Simulation summary

Formula & Space group & System & Theory & Remark & Result \\
\hline
CaAg$_{5}$ & No. 216 & - & mBEEF & - & density of states within about 0.2 eV of the Fermi level 0.404 states/eV per atom \\
WAgNi$_{4}$ & No. 216 & - & mBEEF & - & density of states within about 0.2 eV of the Fermi level 0.945 states/eV per atom \\
Nb2H & C222 & - & SCAN & - & density of states within about 0.2 eV of the Fermi level 0.579 states/eV per atom; mean Fermi velocity 5.016 10⁵ m/s \\
MoMnFeAl & P4mm & - & PBEsol & - & density of states within about 0.2 eV of the Fermi level 0.449 states/eV per atom; mean Fermi velocity 2.546 10⁵ m/s \\
TaNbCo$_{3}$Cu & No. 160 & +1.5% equibiaxial strain in (0001) & HSE06 & - & density of states within about 0.2 eV of the Fermi level 0.393 states/eV per atom; energy relative to the unstrained cell 7.097 meV/atom; mean in-plane stress, positive in tension 5.871 GPa \\
omega-phase zirconium & - & - & GAM & - & density of states within about 0.2 eV of the Fermi level 0.929 states/eV per atom; mean Fermi velocity 3.025 10⁵ m/s \\
Mo$_{3}$Al$_{5}$ & No. 42 & - & PBEsol & doubtful: it relaxed to a cell whose proportions differ from the given one's by over 8% & density of states within about 0.2 eV of the Fermi level 0.634 states/eV per atom; shear modulus (Hill average) 51.85 GPa; Young's modulus (Hill average) 140.0 GPa; Poisson's ratio (Hill average) 0.350; longitudinal speed of sound in a polycrystal 6.245 km/s; transverse speed of sound in a polycrystal 2.999 km/s \\
Co$_{2}$Al$_{3}$ & No. 164 & - & LDA & - & density of states within about 0.2 eV of the Fermi level 0.779 states/eV per atom; shear modulus (Hill average) 88.56 GPa; Young's modulus (Hill average) 223.4 GPa; elastic constant C11 269.2 GPa; elastic constant C12 111.7 GPa; elastic constant C13 79.70 GPa \\